{"compound": "rhombohedral niobium molybdenum telluride (NbMoTe4)", "space_group": "R3m, rhombohedral", "system": "at 1.5 GPa", "method": "rev-vdW-DF2", "cell volume per atom [Å³/atom]": 24.9}
{"compound": "cubic manganese copper antimonide (MnCu2Sb)", "space_group": "Fm-3m, cubic", "method": "PET-OMat-S (machine-learned potential)", "cell volume per atom [Å³/atom]": 15.7}